[r2SCAN] tetragonal Bi1 Ga2 Sb1 (space group I-42d, No. 122), constrained to the Al2SbBi lattice: average nearest-neighbor distance ⟨d_NN⟩ = 2.696 Å, mean distance between the gallium site and the 4 closest atoms = 2.715 Å
[r2SCAN] rhombohedral scandium sodium sulfide (ScNaS2) (space group R-3m, No. 166), constrained to the ScCuS2 lattice: average nearest-neighbor distance ⟨d_NN⟩ = 2.342 Å, mean distance between the sodium site and the 2 closest atoms = 2.290 Å
[r2SCAN] monoclinic strontium scandium niobium oxide (Sr2ScNbO6) (space group C2/m, No. 12), strained +2.4% in shear between [001] and [010]: average nearest-neighbor distance ⟨d_NN⟩ = 2.109 Å, shortest O–X distance (X in the first shell) = 1.981 Å, largest O–ligand distance in the first coordination shell = 2.103 Å
[r2SCAN] ilmenite-type ZnGeO3 (space group R-3, No. 148), +2.4% biaxial strain in (0001), no Poisson relaxation: average nearest-neighbor distance ⟨d_NN⟩ = 1.926 Å, shortest Zn–X distance (X in the first shell) = 2.019 Å, largest Zn–ligand distance in the first coordination shell = 2.019 Å
[r2SCAN] monoclinic ordered Rb0.5Na0.5NbO3 (space group Pm, No. 6), constrained to the KNaNb2O6 lattice: average nearest-neighbor distance ⟨d_NN⟩ = 2.043 Å, mean distance between the rubidium site and the 12 closest atoms = 2.865 Å
[r2SCAN] monoclinic Ge1 Mg1 O8 P2 (space group C2/m, No. 12), uniaxial ε_[001] = +2%, ε_⊥ = 0: average nearest-neighbor distance ⟨d_NN⟩ = 1.592 Å, shortest Mg–X distance (X in the first shell) = 1.972 Å, largest Mg–ligand distance in the first coordination shell = 2.259 Å
[r2SCAN] hexagonal HfAgGa intermetallic (space group P-6m2, No. 187), constrained to the HfPdGa lattice: average nearest-neighbor distance ⟨d_NN⟩ = 2.683 Å, mean distance between the silver site and the 3 closest atoms = 2.546 Å
[HSE06] Cs2KCo3Se6 (space group C2/m), +2.4% biaxial strain in the (100) plane, other dimensions held: average nearest-neighbor distance ⟨d_NN⟩ = 2.712 Å, shortest Se–X distance (X in the first shell) = 2.449 Å, largest Se–ligand distance in the first coordination shell = 2.520 Å